Calculated properties

LiMgPt3Si (R3m) | r2SCAN meta-GGA | formation enthalpy: -0.82 eV per atom
ordered Cd0.8Zn0.2Se (I-4) | SCAN0 | computed Eg: 2.41 eV